Calculated properties

crystal  space group  system  method  remark  result
intermetallic RuIr₃  Pm-3m  -  HSE12  doubtful: it includes the strain energy of another functional's geometry  energy relative to the I4/mmm structure -10.59 meV/atom
Ni3In2Ge  P6/mmm  -2.4% biaxial strain in the (11-20) plane  HSE  without LO-TO splitting  top optical phonon 316 cm⁻¹
intermetallic WFe₃  Pm-3m  -  RPA@PBEsol  doubtful: it includes the strain energy of another functional's geometry  energy of formation 0.2 eV per atom
VWO₅ (vanadium tungsten oxide)  Amm2  with the lattice vectors of RuWO₅  PBEsol+DMFT  -  largest lasting moment of a d shell in the paramagnet 0.873 μB; largest instantaneous moment of a d shell 1.583 μB; mass enhancement of the quasiparticles 3.259
intermetallic AlPt  P4/mmm  -  HSE  -  density of states within about 0.2 eV of the Fermi level 0.280 states/eV per atom
Sn2SeS3  R-3m  +1.2% biaxial strain in the (0001) plane  GGA-PBEsol  without LO-TO splitting  top optical phonon 305 cm⁻¹
ZnRhF6  R-3  +2.4% biaxial strain in the (0001) plane  GGA-PBEsol  -  lowest optical phonon at the zone centre (negative if imaginary) 116.0 cm⁻¹
L12 Ni₃Ge  -  -  GGA-PBEsol  -  density of states within about 0.4 eV of the Fermi level 0.675 states/eV per atom
MgPb2SSe2  P-3m1  -  WC  -  hole mass (harmonic mean over directions) 0.177 m_e
NbAuAl  P-6m2  on the lattice of HfAuAl  r2SCAN+rVV10  -  resistivity times mean free path, ρλ (in the basal plane) 24.39 10⁻¹⁶ Ω m²; resistivity times mean free path, ρλ (along c) 17.40 10⁻¹⁶ Ω m²
Ta2Mn  I4/mcm  -  HISS  doubtful  elastic constant C44 87.24 GPa; highest zone-centre vibration of the computed cell 351.9 cm⁻¹; Poisson's ratio (Hill average) 0.285; longitudinal speed of sound in a polycrystal 4.465 km/s; transverse speed of sound in a polycrystal 2.448 km/s; elastic Debye temperature 315.5 K
intermetallic Fe₂Al₃  P-3m1  -  RPA@PBEsol  not the ground state; doubtful: it includes the strain energy of another functional's geometry  energy of formation -0.2 eV per atom
InAlN2  Pmc21  -0.8% biaxial strain in the (010) plane  SevenNet-0 (machine-learned potential)  -  energy relative to the unstrained cell 1.539 meV/atom; mean in-plane stress, positive in tension -2.361 GPa
Nb2W3Mo4  P-3m1  -  r²SCAN  -  lattice constant a 4.492 Å; lattice constant c 8.329 Å; density 12.79 g/cm³; mean distance to the nearest neighbour 2.735 Å; shortest distance from W to its first shell of neighbours 2.733 Å; longest distance from W to its first shell of neighbours 3.185 Å
AgAlC₄N₄  P-43m  -  GGA-PBEsol  -  volume 23 Å³ per atom
intermetallic Ti₆PdPt  Pm-3  (110) in-plane biaxial strain of +2.25%  EAM (force field)  -  lowest optical phonon at the zone centre (negative if imaginary) 59.65 cm⁻¹
intermetallic ScZrGa₄  F-43m  -  GGA-PBEsol  -  density of states within about 0.2 eV of the Fermi level 0.428 states/eV per atom; shear modulus (Hill average) 76.63 GPa; Young's modulus (Hill average) 186.2 GPa; elastic constant C11 220.5 GPa; elastic constant C12 53.08 GPa; elastic constant C44 72.23 GPa
ScZrV₂Sb₂ (scandium zirconium vanadium antimonide)  I4mm  -  WC  -  density of states within about 0.2 eV of the Fermi level 0.570 states/eV per atom
PbCdSn2Te4  Pmmm  -  mBEEF  -  energy of formation -0.3 eV per atom
La2Al2Se3S  Pm  -  GGA-PBEsol  -  volume 23 Å³ per atom
intermetallic MgFePt₂  P4/mmm  +1% equibiaxial strain in (001), other strain components zero  HSE  -  lowest optical phonon at the zone centre (negative if imaginary) 72.58 cm⁻¹
BeTe (beryllium telluride)  F-43m  (110) in-plane biaxial strain of -1.2%  r²SCAN  -  energy relative to the unstrained cell 2.875 meV/atom; mean in-plane stress, positive in tension -1.697 GPa
1T-VSe₂  -  -  PBEsol+DMFT  -  largest lasting moment of a d shell in the paramagnet 0.635 μB; largest instantaneous moment of a d shell 1.931 μB; mass enhancement of the quasiparticles 1.622
CoF₃ (cobalt fluoride)  R-3c  -  HSE  -  net moment 1.0 μB per atom
intermetallic Sr₂Ag₃In  Cm  at 1 gigapascals  r²SCAN  -  volume 26 Å³ per atom
MgPt2In  P4/mmm  -  vdW-DF-cx  -  volume 17 Å³ per atom
Cd2Zn2Se3Te  Pm  -  HSE  -  lowest optical phonon at the zone centre (negative if imaginary) 37.82 cm⁻¹
Y₂SbTe  P4/mmm  with the lattice vectors of In₂SbTe  PET-OMAD-S (machine-learned potential)  without LO-TO splitting  top optical phonon 184 cm⁻¹
La₂LuScO₆ (lanthanum lutetium scandium oxide)  P-6m2  -  TASK  -  computed band gap 3.1 eV
intermetallic Hf₂MnRu  Fm-3m  with the lattice vectors of Ta₂MnRu  revTPSS  doubtful  spin polarisation near the Fermi level -28.04 %
Zn5S4Te  I-4m2  -  r²SCAN  -  lowest optical phonon at the zone centre (negative if imaginary) 52.16 cm⁻¹; mean lattice thermal conductivity at 300 K 12.53 W/(m K); lattice thermal conductivity across the c axis at 300 K 14.82 W/(m K); mean lattice thermal conductivity at 300 K with a single isotope of each element 13.14 W/(m K)
Al₂B₂AsBi₃  C2  -  AM05  -  computed band gap 0.0 eV